First-principles data

Crystal; Space group; Case; Theory; Result
Ni2Ti3Si3; Cmcm; neutral titanium vacancy (15-fold site), cell size N_atoms = 48; PBEsol; density of states within about 0.4 eV of the Fermi energy 0.668 states/eV per atom
La3CrAlS7; P63; Se substituting for S (site 1 of 3), 1 in 14; PBEsol; energy of substitution 0.59 eV
W3NbS4Te4; Pm; sulfur-site chlorine (site 2 of 4), site fraction 1/8; r2SCAN+D3(BJ); "unit-cell parameter a 5.846 Å; b-axis length 3.385 Å; lattice constant c 13.55 Å; average bond length at the dopant site (3 nearest neighbors) 2.542 Å; ΔV/V (per-atom volumes) 0.327 %"
Ir2Y5; P-1; iridium-site ruthenium, site fraction 1/8; r2SCAN; "unit-cell parameter a 6.528 Å; b-axis length 7.216 Å; lattice constant c 8.546 Å; average bond length at the dopant site (8 nearest neighbors) 2.949 Å; ΔV/V (per-atom volumes) -0.160 %"
Al2B5N7; R3m; boron-site zinc (site 2 of 5), 20% Zn-doped; r2SCAN; "unit-cell parameter a 2.782 Å; lattice constant c 49.38 Å; average bond length at the dopant site (4 nearest neighbors) 1.933 Å; ΔV/V (per-atom volumes) 10.09 %"
Sn8Pd5Ni; P1; -; HSE06; computed Eg 0.00 eV
InMgLiO3 (010); Imm2; 8.6-Å-thick slab; r2SCAN; valence band maximum below the vacuum level 5.61 eV
ZnBa2 (101); I4/mcm; 5.5-Å-thick slab; PBEsol; work function Φ 2.37 eV
YTa3N6; P21/m; -; rev-vdW-DF2; "computed largest gap near EF 0.583 eV; computed highest occupied to lowest unoccupied eigenvalue gap 0.583 eV"
TaLaGe (100); P4/nmm; 6.1-Å-thick slab; r2SCAN+SOC; density of states within about 0.2 eV of the Fermi energy 1.073 states/eV per atom
CrLiSe2; -; thin (11-20)-oriented layer, roughly 7 Å in thickness, corresponding to a {110} face of the cubic parent; EV93; work function Φ 4.17 eV
Cr2WV; P4/mmm; tungsten-site niobium, site fraction 1/8; HSE06; density of states within about 0.4 eV of the Fermi energy 0.510 states/eV per atom